Calculated properties

[r2SCAN meta-GGA] SnP in P63/mmc, started as NiAs type (remark: doubtful: it includes the strain energy of another functional's geometry): total energy with respect to the I4mm structure = 79.52 meV/atom
[MACE-MPA-0+D3(BJ) (machine-learned potential)] ordered PbZr₀.₅Ti₀.₅O₃ in R3m: total energy with respect to the I4mm structure = -1.04 meV/atom